Simulation summary

Al24SnGe4TcO48 (P2) by DFT-r2SCAN -> volume 10.1 Å³ per atom
LiOsO4 (Cmmm) by DFT-r2SCAN -> volume 10.8 Å³ per atom